formula & symmetry & system & theory & remark & result & experiment \\
\hline
monoclinic (P21/c) HfO2 with Be on 6.25% of the cation sites and compensating vacancies on 3.12% of the O sites & - & stress-free, one quasi-random Hf30Be2O62 cell & r2SCAN+rVV10 & - & average AIM (Bader) charge of Be 1.76 e; average AIM (Bader) charge of Hf 2.72 e; average AIM (Bader) charge of O -1.37 e & - \\
monoclinic HfO2 & P21/c, no. 14 & interstitial Mo (Mo_i), charge +2, spin 1, about Ci symmetry, nucleus: Mo with 6 O at 2.05 to 2.37 Å and 2 Hf at 2.56 Å, part of the defect and with the most spin & HSE06 & the ground state is unsure & spin density integrated over the atom's Voronoi cell 1.559 electrons; s-projected spin magnetization within the atom's PAW sphere 0.008 electrons; atomic p spin population ρp (PAW sphere) -0.002 electrons; d-projected spin magnetization within the atom's PAW sphere 1.350 electrons; atomic f spin population ρf (PAW sphere) 0.001 electrons & - \\
Ru_W–V_S complex in free-standing monolayer 2H-WS2 & - & - & r2SCAN+rVV10 & - & charge state with the lowest formation energy at midgap EF 0.00 e & - \\
SiO2/4H-SiC (polar faces) & - & C atom (bonded to 1 H at 1.08 Å and 3 Si at 1.86 to 1.88 Å; bonded to the added H; 3.9 Å into the 4H-SiC from the interface at the Si face (0001) of 4H-SiC) (the lower in binding energy of 2 such) at a Si vacancy with added 4 H (charge 0; 3.2 Å into the 4H-SiC from the interface at the Si face (0001) of 4H-SiC) in a stack & HSE06 ΔSCF & atoms' shifts narrowly missed their lab check; one small model of the interface & C 1s binding energy shift with respect to the average in the interior of defect-free 4H-SiC 0.03 eV & - \\
wurtzite AlN & - & interstitial As (As_i), charge -1, defect conc. 1E20 cm-3, w/o free-carrier scattering & r2SCAN + T-matrix and Boltzmann transport & this method missed its lab check on dopants that give free carriers; the defect's scattering is probably a little low; rough, as an atom is too loosely held to be harmonic & average defect scattering rate of 2 THz phonons from the force-constant difference alone 79 ns⁻¹; average defect scattering rate of 3 THz phonons from the force-constant difference alone 130 ns⁻¹; average defect scattering rate of 4 THz phonons from the force-constant difference alone 58 ns⁻¹; average defect scattering rate of 6 THz phonons from the force-constant difference alone 210 ns⁻¹; average defect scattering rate of 8 THz phonons from the force-constant difference alone 190 ns⁻¹; average defect scattering rate of 12 THz phonons from the force-constant difference alone 200 ns⁻¹ & - \\
hydrogenated a-Si containing 10 atomic percent hydrogen (represented by H12Si108) & - & one CH4 molecule, bottleneck of a single cell, Si9 ring, center 1.64 Å from nearest unperturbed host atom, min. contact H–H 1.96 Å & r2SCAN+rVV10 & a learned potential made the glass; bonds of the glass change; a lower path may be missing & hopping distance for the barrier crossing 6.3 Å; net displacement of the most displaced host atom in the barrier-crossing event 0.6 Å; saddle-point energy of that single hop relative to its higher-energy endpoint (lower-precision settings) 3.22 eV; barrier height of that single hop above the lower of its two minima, at coarser numerical settings 5.67 eV & - \\
bare Cu(111) surface relative to amorphous HfO2 with 6.7 OH nm⁻² & - & initial uptake of dichlorobis(cyclopentadienyl)hafnium after the inhibitor (dimethylamino)trimethylsilane (100 Pa; a full layer wherever it stays), precursor partial pressure 10 Pa & transition-state theory on r2SCAN+rVV10 (no better than guessing on published processes) & this method missed its lab check on sticking probabilities; first steps on ideal surfaces, not a film's selectivity; one patch of a glass that a learned potential made; the limits are for a further step that takes 1 s or no time; this approach missed its lab check on selectivity; uptake on Cu(111) may be too high; uptake on HfO2 is rough & lower bound on the orders of magnitude by which uptake is faster on Cu(111) than on HfO2 at 150 °C 20.8; lower bound on the orders of magnitude by which uptake is faster on Cu(111) than on HfO2 at 250 °C 14.5; upper bound of log_10(r_Cu(111)/r_HfO2), r = uptake rate, at 150 °C 24.0; upper bound of log_10(r_Cu(111)/r_HfO2), r = uptake rate, at 250 °C 19.9 & - \\
beta-Ga2O3 & C2/m & Ag on Ga's site, on the Ga site with 6 O neighbours at a mean 2.00 Å, net spin 1 μB at charge +1 and 2 μB at charge 0 & DD-r2SCAN & - & generalized coordinate change ΔQ, charge states +1/0 1.90 amu^½ Å; ΔR_max between charge states +1 and 0 0.14 Å & - \\
surface reaction C2H6* → C2H5* + H* on the Si-terminated IrSi(011) surface (axes b < a < c) & - & - & harmonic transition-state theory on r2SCAN+rVV10//rev-vdW-DF2 & the same calculation in rev-vdW-DF2 missed its lab check on barriers & log10 of the rate constant of the forward reaction in s⁻¹ at 200 °C 3.4; log10 of the rate constant of the forward reaction in s⁻¹ at 300 °C 4.8; log10 of the rate constant of the forward reaction in s⁻¹ at 400 °C 5.7; log10 of the backward rate constant in site⁻¹ s⁻¹ at 300 °C and unit coverages -0.4; log10 of the reactive sticking coefficient at 300 °C -6.7 & - \\
an isolated pair of neutral Li and Ba atoms & - & lowest electronic state found, relative to the separate atoms & scalar-relativistic ωB97M-V & not checked against measurements & two-body interaction energy at 2.4 Å separation 1.141 eV; two-body interaction energy at 2.6 Å separation 0.737 eV; two-body interaction energy at 2.8 Å separation 0.310 eV; two-body interaction energy at 3 Å separation -0.001 eV & - \\
a-SiO2 (4.1 OH/nm²) & - & RuO4 adsorbed on a full inhibitor layer of benzotriazole (bound by benzotriazole + OH* → C6H4N3* + H2O; 2.1 per nm²), in-plane cell area 1.45 nm², pressure of the gas 10 Pa & transition-state theory on r2SCAN+rVV10 & not checked against measurements; one patch of a glass that a learned potential made; the slab has a lower form; with estimated vibrations & log10 θeq of the intact molecule at 250 °C, neglecting reactions -6.1 & - \\
the gas-phase dissociative ionization e⁻ + SiMe3(OtBu) → SiMe2(OtBu) + CH3⁺ + 2 e⁻ & - & - & r2SCAN-D4//ωB97X-D3(BJ) & not checked against measurements & 0 K thermochemical limit for the reaction 13.77 eV & - \\
an intermediate of the gas-phase ligand exchange Rh(CH2CHCH2)(CO)2 + Si2H6 → RhH(CO)2 + CH2CHCH2SiH2SiH3 & - & singlet, whose only reacting bonds are the old Rh-C and the new Rh-H & ωB97M-V//ωB97X-D3(BJ) & not checked against measurements & enthalpy minus the summed enthalpies of the isolated reactants, all at 298 K -24.9 kJ/mol & - \\
amorphous In-Ga-Zn oxide (In:Ga:Zn = 1:3:6) & - & O atom (bonded to 2 Ga and 1 Zn at 1.81 to 2.03 Å), defect-free, quenched sample 4 & r2SCAN & such values missed their lab check; a learned potential made the glass & C_Q (e²qQ/h) of ¹⁷O 5.75 MHz; EFG asymmetry parameter η 0.78 & - \\
isolated system of one neutral aluminum atom and one neutral krypton atom & - & lowest electronic state found, classical scattering, repulsive part of the potential, vs. center-of-mass energy & scalar-relativistic PBE0 & not checked against measurements & diffusion cross section at 100 eV 3.79 Å²; diffusion cross section at 300 eV 2.06 Å²; diffusion cross section at 1000 eV 0.999 Å²; diffusion cross section at 3000 eV 0.456 Å² & - \\
silicon dangling bond back-bonded to three nitrogen atoms near the interface of Si3N4 on polar Al0.25Ga0.75N faces & - & 5.1 Å into the amorphous Si3N4 from interface 2, the N face, (000-1), of Al0.25Ga0.75N against Si3N4, total charge 0, reaction: Si• + HF → Si-F + H & r2SCAN & one path at one site in one model; the start was held apart, and is no minimum; a higher saddle may be missing; more than one step, with one saddle converged; the path dips below its start; not checked against measurements & forward reaction barrier 0.15 eV & - \\
aqueous [Cu(H2O)6]²⁺ & - & octahedral, doublet & ωB97M-V/SMD//B3LYP-D4 with no outer waters & - & net atomic charge of copper from intrinsic atomic orbitals 1.49 e; average IAO charge per water ligand 0.09 e; maximum hydrogen IAO charge 0.442 e; Nα − Nβ on Cu 0.81 & - \\
m-ZrO2(-111) hydroxylated with 4.5 bridging OH nm⁻² & - & reaction [C4H9S]* + Hf(NMe2)4 → NMe2* + [C4H9S]Hf(NMe2)3 (Hf(NMe2)4 = tetrakis(dimethylamido)hafnium) at a full inhibitor layer of butanethiol (bound by BuSH + OH* → C4H9S* + H2O; 3.0 per nm²), in-plane cell area 1.33 nm², pressure of the gas 10 Pa & transition-state theory on r2SCAN+rVV10 & not checked against measurements; in the adsorbed product the ligand only bridges to the surface; no saddle was found; the products lie above the transition state; with estimated vibrations & log10 of the net rate per site in s⁻¹ at 150 °C, ignoring competing reactions -4.5; log10 of the net rate per site in s⁻¹ at 250 °C, ignoring competing reactions -3.0; log10 of the net rate per site in s⁻¹ at 350 °C, ignoring competing reactions -2.9 & - \\
polar orthorhombic (Pca21) HfO2 with Al on 12.5% of the cation sites and Ta on 12.5% of the cation sites & - & zero stress, one Hf24Al4Ta4O64 SQS supercell, coherent switching path through the t-phase & r2SCAN+rVV10 & the tetragonal structure is no minimum here, so the path may pass by others & mean anion shift relative to the cation sublattice 0.361 Å; effective charge per anion over the polarisation reversal path -1.93 e & - \\
isolated system of one neutral scandium atom and one neutral arsenic atom & - & lowest-lying state found, central collision (b = 0), energy in the centre-of-mass frame & scalar-relativistic PBE0 & not checked against measurements & internuclear separation at closest approach for E = 1 eV 1.811 Å; internuclear separation at closest approach for E = 3 eV 1.721 Å; internuclear separation at closest approach for E = 10 eV 1.536 Å; internuclear separation at closest approach for E = 30 eV 1.300 Å; internuclear separation at closest approach for E = 100 eV 1.023 Å; internuclear separation at closest approach for E = 300 eV 0.769 Å & - \\
Al–O cleavage reaction Al(OH)2(H2O)–OSi(OH)3 + HF + H3O⁺ in water (aluminum silicate cluster model) & - & via initial addition of the incoming ligand to the metal, 1 M etchant as a preformed complex, 3 added explicit waters & r2SCAN-D4/SMD//B3LYP-D4 & this method missed its lab check; the change with temperature is unreliable; the metal has fewer neighbors than in many solids, so may react far more easily than its film; the metal may hold too few waters; ωB97M-V's barriers on metals are below measured ones; forms with a further bridge, which can be much lower, were left out & log10(k_Eyring/s⁻¹) per bond at 80 °C with 1 mol/L pre-associated etchant 2.3 & - \\
cubic RuAl & Pm-3m, no. 221 & Li diffusing by the vacancy mechanism, Ru-site species + V_Ru pair, chemical-potential range cut off by elemental precipitation or spontaneous vacancies, stability against other compounds not imposed & r2SCAN & this method missed its lab check; an upper bound; diffusion in real samples may be far faster & activation energy of diffusion with equilibrium vacancies, Ru-rich 3.78 eV; activation energy of diffusion with equilibrium vacancies, Al-rich 2.36 eV & - \\
Cu2O(100) with 5.6 bridging OH/nm² (model of native copper oxide) & - & reaction C3H9OSi* + H2 → C3H10OSi + H* at a full inhibitor layer of (dimethylamino)trimethylsilane (bound by SiMe3(NMe2) + H* → SiC3H9* + C2H7N; 2.8 per nm²), surface cell area 1.43 nm² & r2SCAN+rVV10 & this method missed its lab check on layers' densities and losses & overall reaction energy, separated reactants to separated products 0.51 eV & - \\
tetragonal (P42/nmc) HfO2 with Y on 6.25% of the cation sites and compensating vacancies on 1.56% of the O sites & - & clamped to the polar phase's (001) plane at -2% biaxial strain, in its own lowest orientation, one quasi-random Hf30Y2O63 cell & PBEsol & not checked against measurements & orientationally averaged ε∞ 5.14 & - \\
cubic C & Fd-3m, no. 227 & [100] tensile test under a steady hydrostatic tensile preload of 2 GPa, otherwise free to deform, stress and strain zeroed after preloading & r2SCAN & - & length of the most stretched C–C bond at 12.5% tensile strain 1.606 Å; length of the most stretched C–C bond at 15% tensile strain 1.622 Å; length of the most stretched C–C bond at 17.5% tensile strain 1.638 Å; length of the most stretched C–C bond at 20% tensile strain 1.655 Å; length of the most stretched C–C bond at 22.5% tensile strain 1.672 Å; length of the most stretched C–C bond at 25% tensile strain 1.689 Å & - \\
NiSi & Pnma & (011) surface, outer planes as cut: Ni2/Si2/Si2/Ni2 at depths of 0.0/0.8/1.7/2.5 Å, axes: 5.2 × 3.4 × 5.6 Å & optB88-vdW//rev-vdW-DF2 & not checked against measurements & work function φ 4.70 eV & NiSi (Pnma): work function 4.84 eV \\
the fourth transition state in the aqueous cleavage of the Si-N bond of Si(NH2)3-NHSiH3 (a cluster model of silicon nitride) by acid hydrolysis with H3O⁺ & - & 3 further explicit waters, etchant at 1 mol/L, associative path; at this point: 3 H transfers & B3LYP-D4/C-PCM & - & internuclear distance of the scissile Si–N bond to the leaving group 1.769 Å; absolute value of the imaginary frequency 980 cm⁻¹ & - \\
gaseous WF3(NH2) & - & name: amidotrifluorotungsten & ωB97M-V//ωB97X-D3(BJ) & - & W 5d character of the orbital vacated on vertical ionization 69 %; W 6s character of the orbital vacated on vertical ionization 28 %; RMS radius of the vertically ionized orbital 1.4 Å & - \\
wurtzite ZnO & P63mc & F on O's site next to a vacancy of O, charge +1 & r2SCAN & such values missed their lab check & initial-state O 1s core-level binding energy shift relative to the pristine crystal, averaged over 2 atoms at 2.7 Å from the defect center (lower value of 2 inequivalent site types at that distance) 0.47 eV; initial-state ΔEB(O 1s) w.r.t. perfect crystal (avg. of 2 atoms at r = 2.7 Å from defect center, higher-valued of 2 site types at this r) 0.54 eV; O 1s binding energy shift relative to defect-free bulk in the initial-state approximation (single atom 4.0 Å from the defect centre) 0.42 eV; ΔEB(O 1s) relative to the perfect crystal (initial state, mean of 2 atoms 4.2 Å from the defect centre) 0.34 eV; O 1s binding energy shift relative to defect-free bulk in the initial-state approximation (single atom 4.6 Å from the defect centre) 0.39 eV & - \\
the reaction Rh(C2H5)Cl2* → Rh(C2H4)Cl2* + H* on Al/Rh-terminated RhAl(110) & - & - & rev-vdW-DF2 & - & dTS(C-H), breaking bond 1.69 Å; magnitude of the imaginary frequency at the transition state in the rigid-slab approximation 640 cm⁻¹; net adsorbate charge at the transition state from Bader analysis -1.47 e; ZPE correction to Ea,fwd -0.21 eV & - \\
zinc-blende CdTe & F-43m, no. 216 & Zn replacing Cd (Zn_Cd), 1 × 10²⁰ neutral defects per cubic centimeter & HSE06 (partly with r2SCAN force constants) + T-matrix and Boltzmann transport & the same calculation in r2SCAN missed its lab check; a lower structure may have been missed; this charge state may not be the stable one & lattice thermal conductivity (LTC) at T = 200 K 9.60 W m⁻¹ K⁻¹; lattice thermal conductivity (LTC) at T = 400 K 4.37 W m⁻¹ K⁻¹; lattice thermal conductivity (LTC) at T = 600 K 2.66 W m⁻¹ K⁻¹ & - \\
bare W(110) & - & tetrakis(tert-butoxo)hafnium adsorbed on a full inhibitor layer of acetylacetone (enol) (bound by Hacac → C5H7O2* + ½ H2; 2.7 per nm²), less one molecule per cell,, 1.48 nm² cell & rev-vdW-DF2//r2SCAN+rVV10 & not checked against measurements; its electronic state is in doubt & molecular E_ads, negative for exothermic adsorption -0.88 eV & - \\